DFT results

Y3CuSiS7 [#173], substitutional tellurium impurity at the sulfur site (TeS) (site 1 of 3), on 1 of 28 sublattice sites / r2SCAN meta-GGA / lattice constant a: 9.917 angstrom / length of lattice vector c: 5.781 angstrom / average nearest-neighbor distance at the doped site: 2.409 angstrom / relative variation of the volume per atom: 1.969 %
Ta2TeSe2 [#6] / PET-OMat-S (machine-learned potential) / formation energy: -0.58 eV/atom
V8Au(1 0 1) slab [#139], d_slab = 11.6 Å / HSE06 hybrid DFT / calculated energy gap: 0.00 eV
Sc2Pd12BiSb [#139] / SOGGA / formation energy: -0.61 eV/atom
Sc3Zr3FeBi2 [#189], neutral scandium vacancy (VSc), 27-atom supercell, elemental reference states / r2SCAN meta-GGA / E_form: 1.75 eV
Ti2V2GaS8(1 1 0) slab [#44], d_slab = 9.7 Å / HISS (remark: doubtful: it includes the strain energy of another functional's geometry) / surface energy: 0.32 J/m²
La2ScZn(1 1 0) slab [#99], d_slab = 10.0 Å / DFT (PBEsol) / density of states within about 0.2 eV of the Fermi energy: 1.207 states/eV per atom
MgPtTe [#216], substitutional iodine impurity at the tellurium site (ITe), on 1 of 8 sublattice sites / r2SCAN meta-GGA / density of states within about 0.4 eV of the Fermi energy: 0.186 states/eV per atom
MgCu2SbS4 [#121] / v2-sregTM / density of states within about 0.4 eV of the Fermi energy: 0.322 states/eV per atom
HgGeSe(11-20) slab [#156], d_slab = 9.8 Å / MS0 / CBM depth below vacuum: 3.89 eV
MgPSe3 [R-3], sheet, 3 layers / HSE06+D3 / mean nearest-neighbour distance: 2.293 angstrom / vertical distance between the top and bottom atoms: 16.99 angstrom / average layer spacing d_avg: 6.787 angstrom
AgZn2GaO4(1 0 0) slab [#121], d_slab = 12.0 Å / HSE06 hybrid DFT / calculated energy gap: 1.80 eV
WVS3Se [P3m1], Sb substituting for S (site 1 of 6), 1 in 18 / HSE06+D3(BJ) / ΔE_sub: 3.12 eV
MnS2, neutral manganese vacancy (VMn) in a sheet, supercell of 36 atoms / mBEEF / calculated largest eigenvalue gap in the neighborhood of the Fermi level: 0.311 eV / calculated energy separation between the highest filled and lowest empty states: 0.092 eV
Yb4Rh7Sb6 [Im-3m], In substituting for Sb, 1 in 24 / BEEF-vdW / ΔE_sub: 0.69 eV
Mn2Sn3O8 [#12] / rigid-ion Morse (force field) / Hill shear modulus: 39.81 GPa / Hill-averaged Young's modulus: 106.4 GPa / Poisson's ratio from the Hill-averaged bulk and shear moduli: 0.336 / polycrystalline longitudinal sound velocity: 5.282 km s⁻¹ / speed of sound (shear waves, polycrystal): 2.626 km s⁻¹ / θD from elastic constants: 371.8 K